{"compound": "CdZnSe2", "space_group": "P-4m2", "system": "ε_[001] = -3%, uniaxial", "method": "PBE+D3(BJ)", "energy relative to the unstrained cell [meV/atom]": 2.349, "uniaxial stress, positive in tension [GPa]": -0.920}